Simulation summary

compound	space group	system	functional	remark	result
CrOBr₃ → CrOBr₂ + Br (gas phase)	-	-	B2GP-PLYP-D3(BJ)//ωB97X-D3(BJ)	not checked against measurements; spin-contaminated	bond dissociation energy at 0 K 1.50 eV
the reaction SiF* → F* + Si* on Si-terminated Mo3Si(110)	-	-	optB88-vdW//rev-vdW-DF2	the same calculation in rev-vdW-DF2 missed its lab check	forward activation barrier from the adsorbed reactant 0.52 eV
Pt(CH₂CHCH₂)* → Pt(CH₂CHCH)* + H* step on the Si-terminated PtSi(011) slab (axes b < a < c)	-	-	rev-vdW-DF2	the barrier may be too low, as DFT didn't follow the whole path	d(C–H) at the transition state for the bond being cleaved 1.65 Å; TS imaginary mode frequency with a frozen slab (absolute value) 760 1/cm; net charge on the adsorbate at the saddle point (Bader partitioning) -1.00 e; ZPVE correction to the forward barrier height -0.14 eV
α-quartz SiO₂	P3₂21	B on the Si site adjacent to Mg on the Si site, charge -2, spin 1/2, about C1 symmetry, nucleus: Si with 4 O at 1.59 to 1.64 Å, 3.73 Å from the atom with the most spin	HSE06	the isotropic part lacks core polarization	weakest principal silicon-29 hyperfine coupling -0.14 MHz; ²⁹Si hyperfine parameter A_2 (principal values ordered by magnitude) 0.69 MHz; ²⁹Si A-tensor eigenvalue of greatest magnitude 0.80 MHz
LiNbO₃	R3c	LiNbO₃-type, uniaxial compression along [2-1-10], other stress components relaxed	r2SCAN	-	lowest phonon frequency at 14% compressive strain (small-supercell wavevectors, translational modes excluded, negative if imaginary) 2.47 THz
MoOCl₄* + SiH₃* → MoOCl₃* + SiH₃Cl* on tetragonal MoSi₂(112) (Si termination)	-	-	harmonic transition-state theory on r2SCAN+rVV10//rev-vdW-DF2	the same calculation in rev-vdW-DF2 missed its lab check on barriers; the surface itself rearranges; the path may rise further; only an estimate, as no saddle converged	log₁₀(k_1/s⁻¹), forward step, per site with θ = 1 for each adsorbed reactant, T = 200 °C 5.2; log₁₀(k_1/s⁻¹), forward step, per site with θ = 1 for each adsorbed reactant, T = 300 °C 6.2; log₁₀(k_1/s⁻¹), forward step, per site with θ = 1 for each adsorbed reactant, T = 400 °C 7.0
amorphous Ga-Zn oxide (Ga:Zn = 2:1)	-	Zn atom (bonded to 4 O; 2.81 Å from the defect) at interstitial H (charge +1; as a hydroxyl; nearest metals Ga at 2.4 Å, Ga at 2.5 Å, Zn at 2.8 Å, Zn at 2.9 Å and Zn at 3.3 Å)	r2SCAN	not checked against measurements; a learned potential made the glass; includes a lasting rearrangement of the glass; without the cell's charged background, about 0.2 eV higher per unit of positive charge; with the core hole its sign may differ	initial-state ΔBE(Zn 1s) vs. the Zn mean in the defect-free film 0.37 eV; initial-state zinc 1s core-electron binding energy minus that of the same atom without the defect 0.38 eV
monoclinic HfO2	P21/c	interstitial O, charge -2, C1 symmetry	r2SCAN	-	average distance between the defect O atom and 2 neighboring Hf atoms 2.092 Å; total magnetic moment (spin contribution) 0 μ_B
Langmuir–Hinshelwood step cyclo[CCH(O)CHCHCHCH](a) + O(a) → cyclo[CCCH(O)CHCHCH](a) + OH(a) over Rh(211)	-	-	harmonic transition-state theory on rev-vdW-DF2	this method missed its lab check on barriers	log₁₀(k_1/s⁻¹), forward step, per site with θ = 1 for each adsorbed reactant, T = 200 °C 2.6; log₁₀(k_1/s⁻¹), forward step, per site with θ = 1 for each adsorbed reactant, T = 300 °C 4.5; log₁₀(k_1/s⁻¹), forward step, per site with θ = 1 for each adsorbed reactant, T = 400 °C 5.8; log10(k_rev/s⁻¹) at 300 °C, per site at unit coverages 2.0
Ru(CH₃C(CH₂)C(CH₂)CH₂) on the Al-terminated RuAl(100) surface	-	-	rev-vdW-DF2	-	shortest Ru–Al bond length between adsorbate and surface 2.39 Å; nearest-neighbour distance from adsorbate Ru to surface Ru 2.96 Å; shortest C–Al bond length between adsorbate and surface 2.12 Å; longest C–C bond in the adsorbed species 1.53 Å; r_max(Ru–C), adsorbate-internal bonds 2.27 Å
clean GaN(0001)-2×2 with Ga adatoms	-	band of the symmetric stretch of H bonded to two Ga (mixed with the antisymmetric stretch of H bonded to two Ga; one mode per cell) at the reacting site after the step H2O(g) → OH* + H* (at an adatom and the nearest rest atom (bare Ga and bare Ga)), 1.0 nm² cell	PBEsol	the product may have lower forms	wave number (harmonic) 1023 1/cm
amorphous In-Ga-Zn oxide (In:Ga:Zn = 1:3:2)	-	Ga atom (neighbours O at 1.83, 1.86, 1.98 and 2.01 Å; nearest metal Ga at 2.77 Å; 1.79 Å from the defect) at an O vacancy (charge +1; the missing O was bonded to 1 In and 2 Ga; nearest metals Ga at 1.8 Å, Ga at 1.8 Å, In at 2.5 Å, Ga at 3.0 Å and Zn at 3.2 Å)	HSE06 on r2SCAN geometries	a learned potential made the glass; this form is never the stable one in HSE06	s contribution to the local spin moment in the PAW sphere 0.037 electrons; p-projected spin density integrated over the atomic PAW sphere 0.068 electrons; net spin of d character in the atom's projector augmented-wave sphere 0.019 electrons